Computed values

## Ca1 Ir1 La2 O6 [No. 11]
r2SCAN results
remark: the magnetic order is undecided
max. atomic moment: 0.45 μ_B
saturation magnetic polarisation Js: 0.08 T
spin polarization ratio at the Fermi energy (absolute value): 98 %
E(lowest non-FM order) − E(FM): 1 meV per magnetic atom

## Mn2 Ni1 O6 [No. 136]
a test of r2SCAN+U's magnetic order (no splitting calculated) results
remark: not an altermagnet
average altermagnetic spin splitting (HSE06): 0.000 eV